Computed values

1. β-Si3N4(0001) with 6.0 NH2/nm² and 6.0 NH/nm², gain peak (mostly the Mo-N stretch of N bonded to Mo and Si) in the infrared difference spectrum (after less before, reacting groups only, field normal to the surface, 20 cm-1 line width) of the step N-MoF5* + NH3 → N-MoF4(NH2)* + HF (earlier: MoF6 binds at N-H and loses F as HF; one surface proton had also moved), in-plane cell area of 1.5 nm²: r²SCAN+rVV10 (remark: not checked against measurements; the product may have lower forms) infrared intensity gained (per cell, as that of one line of the same height) 150 km/mol
2. Mo(110) with no preadsorbed species, gain peak (mostly the C-H stretch of CH3 bonded to Al and Mo) in the infrared difference spectrum (after less before, reacting groups only, field normal to the surface, 20 cm-1 line width) of the step AlMe3 → AlMe2* + Me*, in-plane cell area of 1.1 nm²: r²SCAN+rVV10 (remark: not checked against measurements; the product may have lower forms) infrared intensity gained (per cell, as that of one line of the same height) 1.7 km/mol
3. amorphous InGaZnO4 slab bearing 6.9 OH per square nanometer of surface, gain peak (mostly the O-H stretch of OH bonded to Ga and In) in the infrared difference spectrum (after less before, reacting groups only, field normal to the surface, 20 cm-1 line width) of the step O-SiH2(NEt2)* + H2O → O-SiH2(OH)* + HNEt2 (earlier: SiH2(NEt2)2 binds at O-H and loses NEt2 as HNEt2), in-plane cell area of 1.2 nm²: r²SCAN+rVV10 (remark: not checked against measurements; one small patch, and a learned potential made the glass; the product may have lower forms) infrared intensity gained (per cell, as that of one line of the same height) 17 km/mol
4. Rh(111) with no preadsorbed species, gain peak (mostly the symmetric C-H stretch of CH3 bonded to Al) in the infrared difference spectrum (after less before, reacting groups only, field normal to the surface, 20 cm-1 line width) of the step AlMe3 → AlMe2* + Me*, in-plane cell area of 1.0 nm²: r²SCAN+rVV10 (remark: not checked against measurements; the product may have lower forms) infrared intensity gained (per cell, as that of one line of the same height) 7.2 km/mol